DFT results

At the r2SCAN+rVV10 level, (0001)-oriented wurtzite Al₀.₆₇Sc₀.₃₃N between short-circuited titanium-terminated TiN(111) electrodes (8 cation planes thick, ordered alloy with zigzag chains of the rarer cation, rock-salt TiN strained to fit the film, abrupt single-domain model, with Ru in place of the metal of the electrode's first plane at its top interface, polarized away from the top interface, planes counted from the interface that the polarization points away from) (remark: not checked against measurements; the electrode is strained by up to 5.6%; an electrode reconstructed) shows a cation–anion polar displacement along the film normal in cation plane 1 of 0.47 angstrom, a cation–anion polar displacement along the film normal in cation plane 2 of 0.51 angstrom, a cation–anion polar displacement along the film normal in cation plane 3 of 0.51 angstrom, a cation–anion polar displacement along the film normal in cation plane 4 of 0.50 angstrom, a cation–anion polar displacement along the film normal in cation plane 5 of 0.50 angstrom and a cation–anion polar displacement along the film normal in cation plane 6 of 0.50 angstrom.